[a mean-field microkinetic model on optB88-vdW//rev-vdW-DF2 (worse than guessing on published processes)] thermal ALD of NbSi2 on Si-terminated NbSi2(10-12) using NbI5, SiH4 and H2 in sequence, doses: 10 Pa for 2 s then 100 Pa for 10 s then 100 Pa for 10 s, with 5 s purges (remark: this model missed its lab check; saturation is unsure, as dense layers rebuild the surface; etching; that may be false, as this functional puts deposition too far uphill; the amount may depend on the film's assumed reach): net Nb loading per cycle at T = 300 °C = -5.0 atoms/nm², net Si loading per cycle at T = 300 °C = -10 atoms/nm², net Nb loading per cycle at T = 400 °C = -5.0 atoms/nm², net Si loading per cycle at T = 400 °C = -10 atoms/nm²